Computed values

Q: What does DFT-r2SCAN give for Ca7SnGe2N2 (space group Cmmm)?
A: The volume-normalized absorption cross section of a small nanosphere in water (400–700 nm) is 13 μm²/μm³ and the volume-normalized absorption cross section of a small nanosphere in water (700–1350 nm) is 3.9 μm²/μm³.

Q: What does DFT-r2SCAN give for Ba2NbO(PO4)2F (space group No. 4)?
A: The C44 is 48.7 GPa, the C55 is 15.5 GPa, the C66 is 22.0 GPa, the C15 is 1.1 GPa, the C25 is 3.0 GPa and the C35 is 2.2 GPa.

Q: What does DFT-r2SCAN give for AgAu2In2 (space group No. 127)?
A: The volume-normalized absorption cross section of a small nanosphere in water (400–700 nm) is 8.8 μm²/μm³ and the volume-normalized absorption cross section of a small nanosphere in water (700–1350 nm) is 1.7 μm²/μm³.

Task: estimate the DFT-r2SCAN result for PrPtSi (space group I41md) (remark: 4f levels left out).
Answer: calculated band gap including spin-orbit coupling 0.00 eV